{"compound": "adsorbed Al(CH2CHCH2)(N(CH3)2)2 on IrAl(110) (Al/Ir termination)", "method": "rev-vdW-DF2", "remark": "this method missed its lab check", "adsorption energy ΔE_ads (exothermic negative) [eV]": -3.59, "formation energy w.r.t. Al(s) + CH4(g) + NH3(g) + H2(g) [eV]": 3.08}
{"compound": "WF6 adsorbed on fluorinated β-Ga2O3(010), with 2.9 terminal F and 8.7 bridging F per nm²", "system": "coverage 0.73 per nm², intact", "method": "RPBE-D3//r²SCAN+rVV10", "remark": "not checked against measurements; the surface is metastable, as it has a lower form", "adsorbate binding energy E_b (more negative = stronger binding) [eV]": -0.09}
{"compound": "Al(CH3)2Br adsorbed on Al-terminated Al3Ti(110)", "method": "RPBE//rev-vdW-DF2", "remark": "the same calculation in rev-vdW-DF2 missed its lab check; an adsorbate has partly split; some starts fell apart, so it may be short-lived", "adsorption energy ΔE_ads (exothermic negative) [eV]": -0.28, "formation energy w.r.t. Al(s) + HBr(g) + CH4(g) + H2(g) [eV]": -0.04}
{"compound": "SiBr2(CH3)2 adsorbed on W(110)", "method": "rev-vdW-DF2", "remark": "this method missed its lab check", "adsorption energy ΔE_ads (exothermic negative) [eV]": -0.90, "energy of formation from CH4(g), SiH4(g), HBr(g) and H2(g) [eV]": -2.26}